Calculated properties

gas-phase reaction SiH3(OCH2CF3) → SiH2 + CF3CH2OH; transition-state theory on ωB97M-V//PBE0-D3(BJ) (remark: not checked against measurements); log10 of the first-order rate coefficient at the high-pressure limit, in s⁻¹, at 200 °C -22.3; log10 of the first-order rate coefficient at the high-pressure limit, in s⁻¹, at 300 °C -16.0; log10 of the first-order rate coefficient at the high-pressure limit, in s⁻¹, at 400 °C -11.6
the gas-phase reaction InMe2(NiPr2) → InHMe2 + iPrN=CMe2; transition-state theory on ωB97M(2)//PBE0-D3(BJ) (remark: not checked against measurements); log10 of the first-order rate coefficient at the high-pressure limit, in s⁻¹, at 200 °C -0.9; log10 of the first-order rate coefficient at the high-pressure limit, in s⁻¹, at 300 °C 1.6; log10 of the first-order rate coefficient at the high-pressure limit, in s⁻¹, at 400 °C 3.4
gas-phase reaction BiH2(NEtMe) → BiH + HNEtMe; transition-state theory on ωB97M(2)//PBE0-D3(BJ) (remark: not checked against measurements; the products need a change of spin); log10 of the first-order rate coefficient at the high-pressure limit, in s⁻¹, at 200 °C -1.9; log10 of the first-order rate coefficient at the high-pressure limit, in s⁻¹, at 300 °C 0.8; log10 of the first-order rate coefficient at the high-pressure limit, in s⁻¹, at 400 °C 2.6
gas-phase reaction AlCl2(NHMe) → AlHCl2 + HN=CH2; transition-state theory on ωB97M(2)//PBE0-D3(BJ) (remark: not checked against measurements; the saddle lies below the separated products); log10 of the first-order rate coefficient at the high-pressure limit, in s⁻¹, at 200 °C -6.6; log10 of the first-order rate coefficient at the high-pressure limit, in s⁻¹, at 300 °C -3.2; log10 of the first-order rate coefficient at the high-pressure limit, in s⁻¹, at 400 °C -0.8
gas-phase reaction GeMe3(tBu) → GeHMe3 + Me2C=CH2; transition-state theory on CCSD(T)//PBE0-D3(BJ) (remark: not checked against measurements); log10 of the first-order rate coefficient at the high-pressure limit, in s⁻¹, at 200 °C -30.9; log10 of the first-order rate coefficient at the high-pressure limit, in s⁻¹, at 300 °C -23.1; log10 of the first-order rate coefficient at the high-pressure limit, in s⁻¹, at 400 °C -17.6
gas-phase reaction Ta(nBu)Cl4 → TaHCl4 + C4H8, C4H8: 1-butene; transition-state theory on CCSD(T)//PBE0-D3(BJ) (remark: not checked against measurements; the saddle lies below the separated products); log10 of the first-order rate coefficient at the high-pressure limit, in s⁻¹, at 200 °C 2.9; log10 of the first-order rate coefficient at the high-pressure limit, in s⁻¹, at 300 °C 4.7; log10 of the first-order rate coefficient at the high-pressure limit, in s⁻¹, at 400 °C 5.9
the gas-phase reaction GeMe3(NMe2) → GeHMe3 + MeN=CH2; transition-state theory on ωB97M(2)//PBE0-D3(BJ) (remark: not checked against measurements); log10 of the first-order rate coefficient at the high-pressure limit, in s⁻¹, at 200 °C -24.7; log10 of the first-order rate coefficient at the high-pressure limit, in s⁻¹, at 300 °C -18.0; log10 of the first-order rate coefficient at the high-pressure limit, in s⁻¹, at 400 °C -13.3
gas-phase reaction Zr(vinyl)4 → ZrH(vinyl)3 + C2H2; transition-state theory on r2SCAN-D4//ωB97M-V (remark: not checked against measurements; the saddle lies below the separated products); log10 of the first-order rate coefficient at the high-pressure limit, in s⁻¹, at 200 °C -5.5; log10 of the first-order rate coefficient at the high-pressure limit, in s⁻¹, at 300 °C -2.2; log10 of the first-order rate coefficient at the high-pressure limit, in s⁻¹, at 400 °C 0.1
the gas-phase reaction TeH(iBu) → Te + isobutane; transition-state theory on ωB97M(2)//PBE0-D3(BJ) (remark: not checked against measurements; the products need a change of spin); log10 of the first-order rate coefficient at the high-pressure limit, in s⁻¹, at 200 °C -4.8; log10 of the first-order rate coefficient at the high-pressure limit, in s⁻¹, at 300 °C -1.7; log10 of the first-order rate coefficient at the high-pressure limit, in s⁻¹, at 400 °C 0.5
gas-phase reaction ZnCl(NHiPr) → ZnHCl + HN=CMe2; transition-state theory on r2SCAN-D4//PBE0-D3(BJ) (remark: not checked against measurements); log10 of the first-order rate coefficient at the high-pressure limit, in s⁻¹, at 200 °C -3.9; log10 of the first-order rate coefficient at the high-pressure limit, in s⁻¹, at 300 °C -0.9; log10 of the first-order rate coefficient at the high-pressure limit, in s⁻¹, at 400 °C 1.2
gas-phase reaction VO(OiPr)3 → VO(OH)(OiPr)2 + propene; transition-state theory on ωB97M(2)//PBE0-D3(BJ) (remark: not checked against measurements); log10 of the first-order rate coefficient at the high-pressure limit, in s⁻¹, at 200 °C -12.5; log10 of the first-order rate coefficient at the high-pressure limit, in s⁻¹, at 300 °C -7.8; log10 of the first-order rate coefficient at the high-pressure limit, in s⁻¹, at 400 °C -4.4
gas-phase reaction Se(NMe2)2 → SeH(NMe2) + MeN=CH2; transition-state theory on r2SCAN-D4//PBE0-D3(BJ) (remark: not checked against measurements); log10 of the first-order rate coefficient at the high-pressure limit, in s⁻¹, at 200 °C -3.8; log10 of the first-order rate coefficient at the high-pressure limit, in s⁻¹, at 300 °C -0.6; log10 of the first-order rate coefficient at the high-pressure limit, in s⁻¹, at 400 °C 1.6